Calculated properties

We ran DFT-PBEsol on YHf₄Co₅ intermetallic [P4/mmm] and found that its volume is 16 Å^3/atom. When NbMoS₃Se [P1] is calculated with GFN1-xTB (tight binding), the volume is 17 Å^3/atom. When ZrCo₂Al intermetallic [Pm-3m] is calculated with DFT (r2SCAN), the volume is 14 Å^3/atom. We ran DFT-PBEsol on hafnium zirconium iridium boride (HfZrIr₆B) [F-43m] and found that its volume is 14 Å^3/atom. When BaCaZnBi₂ intermetallic [Cmc2₁] is calculated with PET-OMat-S (machine-learned potential), the volume is 34 Å^3/atom. We ran SevenNet-l3i5+D3(BJ) (machine-learned potential) on Cu4Cd2Si2Te5S3 [P1] and found that its volume is 24 Å^3/atom. When Ta3Au2 [I4/mmm] is calculated with EAM (force field) (remark: doubtful: it relaxed to a cell whose proportions differ from the given one's by over 8%), the volume is 18 Å^3/atom. When Ga₂SiSe [I-42d] is calculated with DFT (r2SCAN), the volume is 23 Å^3/atom. We ran DFT-PBEsol on Pt₂Au intermetallic [P-3m1] and found that its volume is 16 Å^3/atom. We ran DFT (r2SCAN) on GePbC [P-3m1] and found that its volume is 20 Å^3/atom. When zirconium niobium iron phosphide (Zr₃NbFe₄P₄) [Pm] is calculated with MACE-MPA-0 (machine-learned potential), the volume is 14 Å^3/atom. When La₂NSeF [C2/m] is calculated with hybrid DFT (HSE06), the volume is 22 Å^3/atom. We ran DFT (r2SCAN) on WMoGe₂Si₂ [Amm2] and found that its volume is 14 Å^3/atom. We ran DFT-PBEsol on La3Sb [Pm-3m] and found that its volume is 30 Å^3/atom. We ran DFT (r2SCAN) on Y₂Pd₂Al intermetallic [P4/mbm] and found that its volume is 21 Å^3/atom. We ran SevenNet-l3i5 (machine-learned potential) on Ta10W8CoRu [I4/mmm] and found that its volume is 17 Å^3/atom. We ran DFT-PBEsol on Ni₂CuAl₄ intermetallic [R-3m] and found that its volume is 13 Å^3/atom. When Tl₂GeF₆ [Fm-3m] is calculated with PET-MAD-S 1.6 (machine-learned potential), the volume is 17 Å^3/atom. When AgSb3Te4 [I4/mmm] is calculated with MACE-MPA-0 (machine-learned potential), the volume is 30 Å^3/atom. When Co₂₁NiPt₂ intermetallic [Immm] is calculated with SevenNet-l3i5 (machine-learned potential), the volume is 11 Å^3/atom. We ran DFT-PBEsol on WPt₂Ni₂ intermetallic [C2/m] and found that its volume is 13 Å^3/atom. When NaCuCd₄In₂S₈ [Amm2] is calculated with SevenNet-l3i5 (machine-learned potential), the volume is 25 Å^3/atom. We ran DFT-PBEsol on zirconium boride (Zr₂B) [R3m] and found that its volume is 17 Å^3/atom. When yttrium lutetium silicide (YLu₃Si₄) [Cm] is calculated with DFT (r2SCAN), the volume is 20 Å^3/atom. We ran MACE-MPA-0 (machine-learned potential) on scandium platinum aluminum germanide (Sc₂Pt₄AlGe) [Amm2] and found that its volume is 17 Å^3/atom. We ran SevenNet-l3i5 (machine-learned potential) on Ce2TeSeCl2 [P4mm] and found that its volume is 26 Å^3/atom. We ran DFT (r2SCAN) on vanadium titanium oxide (V₂TiO₅) [Cmcm] and found that its volume is 11 Å^3/atom. We ran rev-vdW-DF2 on In₂AlGaSSe₃ [Pm] and found that its volume is 26 Å^3/atom. When In₈Al₄P₆Sb₅As [Cm] is calculated with PET-OMat-S (machine-learned potential), the volume is 28 Å^3/atom. We ran PBEsol+U on Pb2UCoO6 [Fm-3m] and found that its volume is 14 Å^3/atom. When nickel cobalt selenide (NiCo₂Se₄) [C2/m] is calculated with PET-OMat-S (machine-learned potential), the volume is 16 Å^3/atom. When CaPb2 [Pnma] is calculated with DFT-PBEsol, the volume is 30 Å^3/atom.